First-principles data

formula, symmetry, theory, result
Zr2MnIr, P4/mmm, r2SCAN meta-GGA, distance between the nearest zirconium and iridium atoms 2.85 Å; distance between the nearest zirconium and manganese atoms 2.90 Å
Y5InGe2, I4/mcm, r2SCAN meta-GGA, distance between the nearest yttrium and germanium atoms 2.90 Å; distance between the nearest yttrium and indium atoms 3.33 Å
Li3Cd2AuO6, C2/m, r2SCAN meta-GGA, distance between the nearest lithium and oxygen atoms 2.00 Å; distance between the nearest gold and oxygen atoms 2.01 Å; distance between the nearest cadmium and oxygen atoms 2.32 Å
Ca3Ge, P21/m, r2SCAN meta-GGA, distance between the nearest calcium and germanium atoms 3.03 Å
Ba3LaFe2O9, P-3m1, r2SCAN+U, distance between the nearest iron and oxygen atoms 1.87 Å; distance between the nearest lanthanum and oxygen atoms 2.31 Å; distance between the nearest barium and oxygen atoms 2.78 Å
Ca6Si2NH, P21/c, r2SCAN meta-GGA, distance between the nearest calcium and nitrogen atoms 2.34 Å; distance between the nearest calcium and hydrogen atoms 2.52 Å; distance between the nearest calcium and silicon atoms 3.04 Å
Y3GaSn2, Pnma, r2SCAN meta-GGA, distance between the nearest gallium and tin atoms 2.73 Å; distance between the nearest yttrium and gallium atoms 2.97 Å
BaBSe3, P21/c, r2SCAN+rVV10, distance between the nearest boron and selenium atoms 1.91 Å; distance between the nearest barium and selenium atoms 3.32 Å
LaMn4Se8, R-3m, r2SCAN+rVV10, distance between the nearest manganese and selenium atoms 2.53 Å; distance between the nearest lanthanum and selenium atoms 2.96 Å
Ag2SbAsSe4, Imma, r2SCAN meta-GGA, distance between the nearest arsenic and selenium atoms 2.77 Å; distance between the nearest silver and selenium atoms 2.79 Å; distance between the nearest antimony and selenium atoms 2.86 Å
high-pressure caesium pentaborate, -, r2SCAN meta-GGA, distance between the nearest boron and oxygen atoms 1.36 Å; distance between the nearest cesium and oxygen atoms 3.13 Å
Y4Ga3, R-3, r2SCAN meta-GGA, distance between the nearest yttrium and gallium atoms 3.01 Å; distance between nearest yttrium atoms 3.24 Å
Ce2GdRu2, C2/c, r2SCAN meta-GGA, distance between the nearest cerium and ruthenium atoms 2.29 Å; distance between the nearest gadolinium and ruthenium atoms 3.06 Å
Sc4CSeS2, P2/m, r2SCAN meta-GGA, distance between the nearest scandium and carbon atoms 2.32 Å; distance between the nearest scandium and sulfur atoms 2.53 Å; distance between the nearest scandium and selenium atoms 2.64 Å
Cr2RhC, R-3m, r2SCAN meta-GGA, distance between the nearest chromium and carbon atoms 1.99 Å; distance between the nearest chromium and rhodium atoms 2.67 Å
Y3AuC, Pnma, r2SCAN meta-GGA, distance between the nearest yttrium and carbon atoms 2.40 Å; distance between the nearest yttrium and gold atoms 2.98 Å